First-principles data

Br_O in monoclinic HfO2 (3-fold Hf-coordinated O site, mean distance 2.08 Å, total magnetic moment 0 μB for q = +5 and 1 μB for q = +4) was studied in r2SCAN meta-GGA (remark: it has rearranged away from the named sites; one charge is never the lowest (negative U); an unsure charge correction; one charge would lose its carrier to a band), where its generalized coordinate change ΔQ, charge states +5/+4 equals 3.63 amu^½ Å and its max. atomic displacement, +5/+4 equals 0.43 angstrom. Au_i in beta-Si3N4 (P6_3/m) (spin state with total moment 1 μB for defect charge -2 and 0 μB for defect charge -3) was studied in r2SCAN meta-GGA (remark: one charge is never the lowest (negative U)), where its generalized coordinate change ΔQ, charge states -2/-3 equals 1.42 amu^½ Å and its max. atomic displacement, -2/-3 equals 0.13 angstrom. Within r2SCAN meta-GGA, the (Vac_Si + Vac_Si) complex in 4H-SiC (P6_3mc) (both defects at cubic (k) sites of the Si sublattice, net magnetic moment 2 μB when the charge is 0 and 3 μB when it is -1) (remark: the same atoms are lower as another defect; the spin is unsure; may be a broken-symmetry spin state) is found to have a generalized coordinate change ΔQ, charge states 0/-1 of 0.79 amu^½ Å and a max. atomic displacement, 0/-1 of 0.09 angstrom.